First-principles data

Compound	Symmetry	System	Method	Remark	Result
Li2NiO6I	R3, #146	Ni-site Pt (PtNi), 1 in 4	DFT-r2SCAN	-	cell parameter a 5.037 angstrom; unit-cell edge length c 13.26 angstrom; average bond length at the dopant site (6 nearest neighbors) 2.004 angstrom; lattice volume change on a per-atom basis 2.554 %
Ru7Ni3	P-6m2, #187	Ru-site Pt (PtRu) (site 4 of 4), 14.3% Pt	DFT-PBEsol	-	cell parameter a 2.670 angstrom; unit-cell edge length c 20.76 angstrom; average bond length at the dopant site (12 nearest neighbors) 2.717 angstrom; lattice volume change on a per-atom basis 1.572 %
VPt3Se5Te3	P3m1, #156	Pt-site Bi (Bi(Pt)) (site 3 of 3), 1 in 9	r2SCAN+D3(BJ)	-	cell parameter a 3.828 angstrom; unit-cell edge length c 21.80 angstrom; average bond length at the dopant site (6 nearest neighbors) 2.893 angstrom; lattice volume change on a per-atom basis 3.571 %
La2Rh4GaSn3	C222, #21	-	DFT-r2SCAN	-	cell parameter a 6.307 angstrom; lattice constant b 6.309 angstrom; unit-cell edge length c 10.63 angstrom
Ni2GaO4	I41/amd, #141	Ga-site Al (AlGa), 1 in 4	DFT-r2SCAN	-	cell parameter a 5.778 angstrom; unit-cell edge length c 8.156 angstrom; average bond length at the dopant site (4 nearest neighbors) 1.801 angstrom; lattice volume change on a per-atom basis -0.899 %
Ga6P4SbAs	C222, #21	-	DFT-HSE06	-	cell parameter a 5.611 angstrom; lattice constant b 16.84 angstrom; unit-cell edge length c 5.611 angstrom
Pt3In	C2/m, #12	In-site Ge (GeIn), 1 in 8	DFT-r2SCAN	-	cell parameter a 5.813 angstrom; lattice constant b 5.814 angstrom; unit-cell edge length c 8.179 angstrom; average bond length at the dopant site (12 nearest neighbors) 2.801 angstrom; lattice volume change on a per-atom basis -0.605 %
VNbCSn	P-3m1, #164	-	DFT-r2SCAN	-	cell parameter a 3.196 angstrom; unit-cell edge length c 13.33 angstrom
CsRbCd2Sb2	P-3m1	Sn substituting for Sb, 1 in 8	DFT-r2SCAN	-	cell parameter a 4.866 angstrom; unit-cell edge length c 11.49 angstrom; average bond length at the dopant site (3 nearest neighbors) 2.785 angstrom; lattice volume change on a per-atom basis 0.301 %
K2LiP	Cmcm, #63	-	DFT-PBEsol	-	cell parameter a 4.796 angstrom; lattice constant b 8.304 angstrom; ρ_calc 1.784 g cm⁻³; mean NN distance 3.011 angstrom; average distance between Li and its 3 nearest neighbours 2.768 angstrom
L12 TiCo3	Pm-3m, #221	Ti-site Pb (PbTi), 1 in 8	DFT-r2SCAN	doubtful	cell parameter a 3.612 angstrom; average bond length at the dopant site (12 nearest neighbors) 2.632 angstrom; lattice volume change on a per-atom basis 2.189 %
TlGeF2Br	P21/m	-	rVV10	-	cell parameter a 5.785 angstrom; lattice constant b 6.045 angstrom; unit-cell edge length c 7.389 angstrom; ρ_calc 5.486 g cm⁻³; mean NN distance 2.260 angstrom; angle β between the conventional lattice vectors a and c 112.3 degrees
Ta3NbRu4	P4/mmm, #123	-	DFT-r2SCAN	-	cell parameter a 3.044 angstrom; unit-cell edge length c 27.34 angstrom
TaMo3Se6Te2	P3m1, #156	-	r2SCAN+rVV10	-	cell parameter a 3.398 angstrom; unit-cell edge length c 26.62 angstrom
SnSi6C7	R3, #146	C-site N (NC) (next to 3 Si), 14.3% N	DFT-r2SCAN	-	cell parameter a 8.260 angstrom; unit-cell edge length c 7.703 angstrom; average bond length at the dopant site (3 nearest neighbors) 1.858 angstrom; lattice volume change on a per-atom basis -1.593 %
WMo4S4Se6	Cm, #8	-	r2SCAN+D3(BJ)	-	cell parameter a 24.27 angstrom; lattice constant b 3.249 angstrom; unit-cell edge length c 7.437 angstrom; ρ_calc 6.626 g cm⁻³; mean NN distance 2.449 angstrom; angle β between the conventional lattice vectors a and c 91.61 degrees
Ta3InB2	P63/mmc, #194	Ta-site Hf (HfTa) (3-fold site), 1 in 18	DFT-r2SCAN	-	cell parameter a 3.281 angstrom; unit-cell edge length c 19.44 angstrom; average bond length at the dopant site (3 nearest neighbors) 2.285 angstrom; lattice volume change on a per-atom basis 0.728 %
Y3Ag4InS8	C2/m	Cu substituting for Ag (site 1 of 3), 1 in 8	DFT-PBEsol	-	cell parameter a 13.83 angstrom; lattice constant b 7.979 angstrom; unit-cell edge length c 8.709 angstrom; average bond length at the dopant site (2 nearest neighbors) 2.136 angstrom; lattice volume change on a per-atom basis -0.639 %
ZrNb3CN3	P3m1, #156	-	DFT-r2SCAN	-	cell parameter a 3.052 angstrom; unit-cell edge length c 11.01 angstrom; ρ_calc 7.926 g cm⁻³; mean NN distance 2.217 angstrom; shortest interatomic distance d_min 2.206 angstrom
Zn7Al	Fm-3m	Si substituting for Al, 1 in 4	DFT-r2SCAN	-	cell parameter a 7.754 angstrom; average bond length at the dopant site (12 nearest neighbors) 2.733 angstrom; lattice volume change on a per-atom basis -0.315 %
Rb2AgCoCl6	Fm-3m, #225	Cl-site S (SCl), 1 in 24	DFT-r2SCAN	doubtful: the cells may be in different spin or electronic states, so their differences needn't come from the stated change	cell parameter a 9.992 angstrom; lattice volume change on a per-atom basis 2.849 %
Ti2GaN	P63/mmc	Ta substituting for Ti, 1 in 16	DFT-r2SCAN	-	cell parameter a 2.999 angstrom; unit-cell edge length c 13.30 angstrom; average bond length at the dopant site (3 nearest neighbors) 2.135 angstrom; lattice volume change on a per-atom basis 0.421 %
Sc2CrC2	C2/m, #12	Sc-site Ti (TiSc) (4-fold site), 1 in 12	DFT-r2SCAN	-	cell parameter a 10.17 angstrom; lattice constant b 4.672 angstrom; unit-cell edge length c 6.197 angstrom; average bond length at the dopant site (4 nearest neighbors) 2.181 angstrom; lattice volume change on a per-atom basis -1.627 %
tetragonal LaVO4	I41/amd	Fe substituting for V, 1 in 6	DFT-HSE06	-	cell parameter a 7.455 angstrom; unit-cell edge length c 6.521 angstrom; average bond length at the dopant site (4 nearest neighbors) 1.694 angstrom; lattice volume change on a per-atom basis -0.137 %